DFT results

Crystal & Symmetry & Method & Remark & Energy of mixing from BiF5 and AsF5 in the I4/m structure [meV/atom] \\
\hline
BiAsF₁₀ & P4/m & PBE+D3(BJ) & doubtful: the cell and its end members may not have kept one structure & 31.62 \\